First-principles data

At the r2SCAN+U level, Na₂Tl₂CoF₆ (C2/m) shows a shortest Co–F distance of 2.06 Å, a shortest Na–F distance of 2.30 Å and a shortest Tl–F distance of 2.70 Å.

According to r2SCAN+rVV10, NaW2O2F9 (P2/c) has a shortest W–O distance of 1.68 Å, a shortest W–F distance of 1.85 Å and a shortest Na–F distance of 2.25 Å.

At the r2SCAN level, Ca2FeIr4Ge3 (P-4m2) shows a shortest Ir–Ge distance of 2.45 Å, a shortest Fe–Ir distance of 2.47 Å and a shortest Ca–Ge distance of 3.18 Å.

According to r2SCAN, K₂PbSi₄O₁₀ (P-1) has a shortest Si–O distance of 1.57 Å, a shortest Pb–O distance of 2.29 Å and a shortest K–O distance of 2.60 Å.

At the r2SCAN+rVV10 level, PbAcO₂Cl (I4mm) shows a shortest Pb–O distance of 2.36 Å, a shortest Ac–O distance of 2.42 Å and a shortest Ac–Cl distance of 3.31 Å.

According to r2SCAN, Ca₈ZnIn₂ (C2/m) has a shortest Ca–Zn distance of 3.15 Å and a shortest Ca–In distance of 3.20 Å.

According to r2SCAN+rVV10, C₁₂H₈CdN₈S₂ (P-1) has a shortest C–H distance of 1.08 Å, a shortest C–N distance of 1.17 Å, a shortest C–C distance of 1.39 Å, a shortest C–S distance of 1.63 Å and a shortest Cd–N distance of 2.24 Å.

According to r2SCAN+rVV10, AsI₃F₆ (P-1) has a shortest As–F distance of 1.72 Å, a shortest I–F distance of 2.65 Å and a shortest I–I distance of 2.67 Å.

At the r2SCAN level, Zn₄Si₂O₇(OH)₂·H₂O (Imm2) shows a shortest H–O distance of 0.97 Å, a shortest Si–O distance of 1.62 Å and a shortest Zn–O distance of 1.94 Å.

According to r2SCAN+rVV10, C₁₂H₂₈O₄P₂Se₄ (P-1) has a shortest C–H distance of 1.09 Å, a shortest C–O distance of 1.47 Å, a shortest P–O distance of 1.57 Å and a shortest P–Se distance of 2.08 Å.

According to r2SCAN, YSc3Ir2 (Pmc21) has a shortest Sc–Ir distance of 2.64 Å and a shortest Y–Ir distance of 2.88 Å.

At the r2SCAN+rVV10 level, C₆H₆BBrO₂ (P-1) shows a shortest H–O distance of 0.98 Å, a shortest C–H distance of 1.08 Å, a shortest B–O distance of 1.37 Å, a shortest C–C distance of 1.39 Å and a shortest C–Br distance of 1.90 Å.

According to r2SCAN+rVV10, Dy₂GeAt₂ (R-3m) has a shortest Dy–Ge distance of 2.89 Å and a shortest Dy–At distance of 3.23 Å.

At the r2SCAN level, BaAgGe (Imm2) shows a shortest Ge–Ge distance of 2.76 Å, a shortest Ag–Ge distance of 2.80 Å, a shortest Ba–Ge distance of 3.32 Å and a shortest Ba–Ag distance of 3.35 Å.

At the r2SCAN level, Ba₂InGa₂ (C2/c) shows a shortest Ga–Ga distance of 2.52 Å, a shortest In–Ga distance of 2.94 Å and a shortest Ba–Ga distance of 3.43 Å.

At the r2SCAN level, Sr₂MgCu₄Ga₃ (P-4m2) shows a shortest Cu–Ga distance of 2.47 Å, a shortest Mg–Cu distance of 2.62 Å and a shortest Sr–Cu distance of 3.28 Å.

According to r2SCAN, Hf₃B₃C (Cmcm) has a shortest B–B distance of 1.82 Å, a shortest Hf–C distance of 2.21 Å and a shortest Hf–B distance of 2.47 Å.

At the r2SCAN+rVV10 level, NiIr₂Se₅ (Cmcm) shows a shortest Ni–Se distance of 2.23 Å and a shortest Ir–Se distance of 2.50 Å.

According to r2SCAN, La₅Al₅Sn (P-6m2) has a shortest Al–Al distance of 2.73 Å, a shortest La–Al distance of 3.10 Å and a shortest La–Sn distance of 3.27 Å.

At the r2SCAN level, CsTlTcF₆ (P4₂nm) shows a shortest Tc–F distance of 1.94 Å, a shortest Tl–F distance of 2.74 Å and a shortest Cs–F distance of 2.83 Å.

According to r2SCAN+rVV10, C₈H₁₀Br₂CdN₆O₂ (P-1) has a shortest Cd–Br distance of 2.62 Å.

According to r2SCAN+U+rVV10, Rb₂LiVBr₆ (C2/m) has a shortest V–Br distance of 2.55 Å, a shortest Li–Br distance of 2.66 Å and a shortest Rb–Br distance of 3.58 Å.

At the r2SCAN level, AcGeSbO₆ (P-31c) shows a shortest Ge–O distance of 1.91 Å, a shortest Sb–O distance of 1.99 Å and a shortest Ac–O distance of 2.54 Å.

At the r2SCAN level, MgAu₈Ge₂ (C2/m) shows a shortest Au–Ge distance of 2.56 Å, a shortest Au–Au distance of 2.78 Å and a shortest Mg–Au distance of 2.84 Å.

According to r2SCAN, MgRh₂Sn (P4/mmm) has a shortest Mg–Rh distance of 2.73 Å and a shortest Rh–Sn distance of 2.73 Å.

At the r2SCAN+rVV10 level, SrBiSb₂ (P4/mmm) shows a shortest Bi–Sb distance of 3.43 Å and a shortest Sr–Sb distance of 3.43 Å.

According to r2SCAN, RhNb₃S₆ (P-1) has a shortest Rh–S distance of 2.38 Å and a shortest Nb–S distance of 2.41 Å.

According to r2SCAN+rVV10, KTlBeI4 (P21/m) has a shortest Be–I distance of 2.41 Å, a shortest K–I distance of 3.43 Å and a shortest Tl–I distance of 3.51 Å.

At the r2SCAN level, K₂CdHfS₄ (P2/m) shows a shortest Hf–S distance of 2.57 Å, a shortest Cd–S distance of 2.68 Å and a shortest K–S distance of 3.05 Å.

According to r2SCAN+rVV10, RbEuAsS₃ (P2₁/c) has a shortest As–S distance of 2.24 Å, a shortest Eu–S distance of 2.92 Å and a shortest Rb–S distance of 3.30 Å.

At the r2SCAN+rVV10 level, HgIn₂Bi (Fm-3m) shows a shortest Hg–In distance of 3.30 Å and a shortest In–Bi distance of 3.30 Å.

At the r2SCAN level, Sc₃TiNi₄ (P4/mmm) shows a shortest Ti–Ni distance of 2.56 Å and a shortest Sc–Ni distance of 2.70 Å.